First-principles data

wurtzite cadmium selenide [P6₃mc, hexagonal], uniaxial strain ε = -1.5% along [112̄0]; optB86b-vdW; energy relative to the unstrained cell 0.780 meV/atom; uniaxial stress, positive in tension -0.565 GPa
Li₂PdCu₉ [P3̄m1, trigonal]; LDA (remark: doubtful: it includes the strain energy of another functional's geometry); energy of mixing from PdCu3 and LiCu3 in the Pm-3m structure -6.163 meV/atom
Sc2SnAs [R-3m]; LDA; lowest optical phonon at the zone centre (negative if imaginary) 109.6 cm⁻¹
Na₂FeBr₄ [Cmmm, orthorhombic]; r²SCAN; formation energy -1.43 eV/atom
Ba₂GaO₃Cl [P4/nmm, tetragonal], lattice parameters set to Ba₂ScO₃Cl values; DD-RSH-CAM; calculated smallest direct gap 4.572 eV
ScAlF6 [Fm-3m]; PET-MAD-S 1.6 (machine-learned potential); formation energy -4.08 eV/atom
Ag2HgGeS4 [I-42m]; r²SCAN; electron effective mass 0.11 m_e
W₃Ru [Immm, orthorhombic]; r²SCAN; density 17.56 g/cm³; mean distance to the nearest neighbour 2.669 Å; lattice constant a 3.128 Å; lattice constant b 4.464 Å; lattice constant c 8.838 Å; mean distance from the Ru site to its 14 nearest neighbours 2.899 Å